Calculated properties

Compound & Symmetry & Method & C33 [GPa] & C44 [GPa] & ν (Hill average) & vL (polycrystal) [km s⁻¹] & Transverse wave speed cT in a polycrystalline solid [km s⁻¹] & Debye temperature from elastic wave velocities [K] \\
\hline
V2W & P63/mmc & DFT (PBEsol) & 359.8 & 100.5 & 0.322 & 5.800 & 2.974 & 413.0 \\
In2GaTe3 & I4/mmm & DFT (PBEsol) & 105.3 & 15.14 & 0.325 & 3.383 & 1.724 & 190.5 \\